{"formula": "gas-phase dissociative electron attachment e⁻ + TaEtCl4 → TaCl4⁻ + C2H5", "xc": "CCSD(T)//ωB97X-D3(BJ)", "remark": "not checked against measurements; a ground state's spin is unsure", "thermochemical threshold energy at 0 K [eV]": 0.43}
{"formula": "the gas-phase ion-pair formation e⁻ + SiF3(NHtBu) → SiF2(NHtBu)⁺ + F⁻ + e⁻", "xc": "CCSD(T)//ωB97X-D3(BJ)", "remark": "not checked against measurements", "thermochemical threshold energy at 0 K [eV]": 10.75}
{"formula": "gas-phase ion-pair formation e⁻ + NbCl5(py) → NbCl4(py)⁺ + Cl⁻ + e⁻", "case": "py: pyridine", "xc": "PBE0-D3(BJ)//ωB97X-D3(BJ)", "remark": "not checked against measurements", "thermochemical threshold energy at 0 K [eV]": 6.45}
{"formula": "gas-phase dissociative electron attachment e⁻ + SbH2(NHtBu) → SbH2⁻ + NHtBu", "xc": "ωB97M-V//ωB97X-D3(BJ)", "remark": "not checked against measurements", "thermochemical threshold energy at 0 K [eV]": 1.00}